DFT results

When the reaction O-Si(OEt)3* → O-Si(OH)(OEt)2* + CH2=CH2 (alkene elimination; following O-H* + Si(OEt)4 → O-Si(OEt)3* + EtOH; the grafted Si is bonded to one O of the surface) on hydroxylated (101) surface of α-cristobalite SiO₂, 4.9 OH nm⁻², all single silanols (surface cell area 1.63 nm²) is calculated with r2SCAN+rVV10, the distance between O and H at the transition state, the shorter of two bonds the reaction forms is 1.04 angstrom, the distance between O and H at the transition state, the longer of two bonds the reaction forms is 1.43 angstrom, the R(O-C) in the transition-state geometry, bond broken is 2.08 angstrom, the R(C-H) in the transition-state geometry, bond broken is 1.24 angstrom, the R(O-H) in the transition-state geometry, bond broken is 1.43 angstrom and the lower bound on the magnitude of the imaginary frequency at the transition state is 646 cm⁻¹. When the reaction BuPO3H2 → O2P(OH)Bu* + H* (by O-H scission; BuPO3H2 = butylphosphonic acid) on Co (0001), bare (1.47 nm² surface unit cell) is calculated with r2SCAN+rVV10, the O–H separation at the saddle point for the bond that breaks is 1.31 angstrom, the lower bound on ν_imag of the transition state is 1201 cm⁻¹ and the ZPE correction to the transition-state energy, relative to the separated reactants is -0.19 eV. We ran r2SCAN+rVV10 on the reaction MeSO3H → O3SMe* + H* (by O-H scission; MeSO3H = methanesulfonic acid) on Cu (111), bare (0.88 nm² surface unit cell) and found that its O–H separation at the saddle point for the bond that breaks is 1.30 angstrom, its lower bound on ν_imag of the transition state is 1241 cm⁻¹ and its ZPE correction to the transition-state energy, relative to the separated reactants is -0.20 eV. When the reaction AcOH → OAc* + H* (by O-H scission; AcOH = acetic acid) on bare W(110) (1.13 nm² cell) is calculated with r2SCAN+rVV10, the O–H separation at the saddle point for the bond that breaks is 1.28 angstrom, the lower bound on ν_imag of the transition state is 1167 cm⁻¹ and the ZPE correction to the transition-state energy, relative to the separated reactants is -0.18 eV.